First-principles data

## Hf2ZrTiO8 (#25)
DFT-PBE results
formation energy: -3.31 eV/atom

## Ir2CoNi5Si8 (#6), -2% uniaxial strain along [010]
DFT-PBE results
longest distance from Co to its first shell of neighbours: 2.855 Å
mean transverse strain: 0.824 %

## ZrGe4SiN8 (#160)
DFT (LDA) results
electron effective mass: 0.26 m_e

## TaAl5 (#164)
PET-MAD-S 1.6 (machine-learned potential) results
elastic constant C44: 15.05 GPa
Poisson's ratio (Hill average): 0.386
longitudinal speed of sound in a polycrystal: 5.324 km/s
transverse speed of sound in a polycrystal: 2.293 km/s
elastic Debye temperature: 303.8 K

## HfZrN2 (C2/m), R-3m order
DFT (r2SCAN) results
density: 10.48 g/cm³
mean distance to the nearest neighbour: 2.254 Å

## Nb3Mo5N8 (#8), +1.6% uniaxial strain along [100], other dimensions held
DFT-PBE results
calculated band gap: 0.00 eV

## Mg2MnOsO6 (P21/c)
DFT (r2SCAN) results
magnetic moment: 0.00 μB/atom

## Ti2SiGe (#47), +3% biaxial strain in the (001) plane
rSCAN results
density of states within about 0.2 eV of the Fermi level: 0.514 states/eV per atom
mean Fermi velocity: 4.706 10⁵ m/s

## tetragonal BiOCl (P4/nmm), -1% uniaxial strain along [001]
MACE-MPA-0+D3(BJ) (machine-learned potential) results
energy relative to the unstrained cell: 0.242 meV/atom
uniaxial stress, positive in tension: -0.428 GPa

## Sr2BiNbO6 (Pmm2)
MACE-MPA-0 (machine-learned potential) results
volume: 17.5 Å³/atom

## CSi7 (#38)
GFN1-xTB (tight binding) results
density of states within about 0.2 eV of the Fermi level: 0.145 states/eV per atom

## SnSi2 (#225)
MACE-MPA-0 (machine-learned potential) results
energy relative to the P3m1 structure: 594.6 meV/atom

## Sr2TiFeO6 (#123)
PET-OMat-S (machine-learned potential) results
shear modulus (Hill average): 94.00 GPa
Young's modulus (Hill average): 230.2 GPa
elastic constant C11: 270.1 GPa
elastic constant C12: 83.57 GPa
elastic constant C13: 79.50 GPa
elastic constant C33: 232.9 GPa

## RuIr (P-6m2), -2.4% biaxial strain in the (0001) plane
DFT-PBEsol results
volume: 13.2 Å³/atom

## SnGeSb4Te8, nanosheet
DFT-PBE results
remark: doubtful
electron affinity: 4.89 eV

## GeSiO4 (#4)
DFT-PBEsol results
volume: 14.7 Å³/atom